First-principles data

An O atom (neighbours Ga at 1.91 Å (which has 4 O), Zn at 2.02 Å (4 O), In at 2.04 Å (5 O), In at 2.41 Å (6 O)) in amorphous InGaZnO4 (defect-free, quenched sample 3, 1 eV broadening, energy scale calibrated to ZnO's measured peak) was studied in r2SCAN with a full core hole (remark: such values missed their lab check; a learned potential made the glass), where its X-ray absorption onset E_onset at the O K edge (0.25 Mb criterion) equals 531.92 eV, its O K-edge XAS centroid (528–548 eV) equals 538.49 eV, its O K-edge XAS peak position (1st of 3 peaks) equals 533.7 eV, its energy of the 2nd of 3 peaks in the O K-edge XANES equals 537.8 eV and its energy of the 3rd of 3 peaks in the O K-edge XAS spectrum equals 539.4 eV.
An O atom (neighbours Ga at 1.85 Å (which has 4 O), In at 2.11 Å (6 O), In at 2.20 Å (6 O)) in amorphous ternary oxide containing indium and gallium in a mole ratio of 3 to 1 (pristine, quenched model 3, 1 eV broadening, energies calibrated against the measured ZnO peak) was studied in LAK with a full core hole on r2SCAN geometries (remark: such values missed their lab check; a learned potential made the glass), where its X-ray absorption onset E_onset at the O K edge (0.25 Mb criterion) equals 531.59 eV, its O K-edge XAS centroid (528–548 eV) equals 538.27 eV, its O K-edge XAS peak position (1st of 3 peaks) equals 533.5 eV, its energy of the 2nd of 3 peaks in the O K-edge XANES equals 535.5 eV and its energy of the 3rd of 3 peaks in the O K-edge XAS spectrum equals 539.5 eV.
Within r2SCAN with a full core hole, an O atom (neighbours Ga at 1.84 Å (which has 4 O), Zn at 2.09 Å (4 O), In at 2.23 Å (6 O), In at 2.30 Å (6 O)) in amorphous In-Ga-Zn-O (In:Ga:Zn = 2:1:2) (pristine, quenched model 4, 1 eV broadening, energies calibrated against the measured ZnO peak) (remark: such values missed their lab check; a learned potential made the glass) is found to have a X-ray absorption onset E_onset at the O K edge (0.25 Mb criterion) of 531.96 eV, an O K-edge XAS centroid (528–548 eV) of 538.68 eV, an O K-edge XAS peak position (1st of 4 peaks) of 534.0 eV, an energy of the 2nd of 4 peaks in the O K-edge XANES of 537.9 eV, an energy of the 3rd of 4 peaks in the O K-edge XAS spectrum of 541.2 eV and an energy position of peak 4 of 4 in the O K-edge X-ray absorption near-edge structure of 546.1 eV.
Within LAK with a full core hole on r2SCAN geometries, an O atom (neighbours Ga at 1.80 Å (which has 4 O), In at 2.15 Å (6 O), In at 2.19 Å (6 O)) in amorphous In-Ga-Zn-O (In:Ga:Zn = 5:1:3) (pristine, quenched model 1, 1 eV broadening, energies calibrated against the measured ZnO peak) (remark: such values missed their lab check; a learned potential made the glass) is found to have a X-ray absorption onset E_onset at the O K edge (0.25 Mb criterion) of 532.11 eV, an O K-edge XAS centroid (528–548 eV) of 538.16 eV, an O K-edge XAS peak position (1st of 2 peaks) of 534.1 eV and an energy of the 2nd of 2 peaks in the O K-edge XANES of 537.3 eV.